DFT results

formula  symmetry  system  method  remark  result
ordered Mg$_{0.4}$Cd$_{0.6}$Te  Imm2, no. 44  (100) slab, 9.2 Å thick  WC  doubtful: it includes the strain energy of another functional's geometry  surface energy 0.3 J/m2
Cd3Zn3S2Se4  P3m1  neutral S vacancy (next to 4 Cd), 48-atom cell, from the pure elements  PET-OMat-S+D3(BJ) (machine-learned potential)  -  formation energy 2.6 eV
HgAs$_2$  P-3m1, no. 164  -  DFT-HSE06  -  calculated band gap 0.0 eV
Sn$_4$PtS$_3$Se$_7$  Cm, no. 8  freestanding sheet, 2L  r2SCAN+rVV10  doubtful  electron affinity 5.2 eV
Zr$_4$Pd$_3$PtGe$_4$  Pm, no. 6  -  DFT-PBEsol  -  formation energy -1.0 eV/atom
Cs$_2$AgNbS$_4$  Fddd, no. 70  (010) slab, 10.6 Å thick  DFT (LDA)  -  electron affinity 3.3 eV
TiIrGe  Pnma  (001) surface, 11.0 Å film  SevenNet-l3i5 (machine-learned potential)  -  surface energy 1.5 J/m2
Ag$_4$GaSn  C2/m, no. 12  neutral missing Ag atom (next to 7 Ag, 1 Ga and 4 Sn), 24-atom cell, chemical potentials of the pure elements  DFT (LDA)  doubtful: it includes the strain energy of another functional's geometry  formation energy 0.6 eV